DFT results

Rb3K11(Se3)(PO4)4 in P1, temperature: 300, doping: 20 | r2SCAN's bands with HSE06's correction to the gap (without spin-orbit coupling) | calculated band gap of the bands used, negative for an overlap: 1.95 eV